Computed values

Formula; Space group; System; Functional; Remark; Result
Be2Zn5S7; R3m; +3% biaxial strain in the (0001) plane; PET-MAD-S 1.6 (machine-learned potential); -; "energy relative to the unstrained cell 15.96 meV/atom; mean in-plane stress, positive in tension 4.490 GPa"
monoclinic Al₂CuS₃I; #8; uniaxial strain ∥ [100]: +1.5%; HSE06; -; "lattice constant a 12.93 Å; lattice constant b 3.733 Å; lattice constant c 6.739 Å; density 3.534 g/cm³; mean distance to the nearest neighbour 2.309 Å; shortest distance from I to its first shell of neighbours 2.511 Å"
monoclinic Al₃Ga₅Sb₅As₃; #6; -; PET-OMat-S (machine-learned potential); -; volume 28 Å³/atom
hexagonal Nb₃Ti₃Ge₂Si; #189; -; mBEEF; -; density of states within about 0.2 eV of the Fermi level 0.711 states/eV per atom
monoclinic GeSbSe; #12; -; PET-MAD-S 1.6+D3(BJ) (machine-learned potential); -; volume 28 Å³/atom
β′-AgZn; Pm-3m; -; MACE-MPA-0 (machine-learned potential); without LO-TO splitting; highest zone-center phonon 141 cm-1
monoclinic In₄Mg₄Ge; #8; -; r2SCAN; -; "density 5.097 g/cm³; mean distance to the nearest neighbour 2.963 Å; lattice constant a 13.62 Å; lattice constant b 4.256 Å; lattice constant c 9.458 Å; β of the conventional cell 131.6 °"
rhombohedral Cd₆S₃Se₂Te; #160; -; r2SCAN; -; formation energy -0.7 eV/atom